Computed values

## tetragonal RuSn$_2$ [P4/mmm]
GGA-PBEsol results
c$_{13}$: 57.25 GPa
c$_{33}$: 247.6 GPa
c$_{44}$: 34.90 GPa
isotropic Poisson ratio (VRH): 0.304
speed of sound (longitudinal, polycrystalline): 4.394 km/s
transverse elastic wave velocity in the polycrystal: 2.330 km/s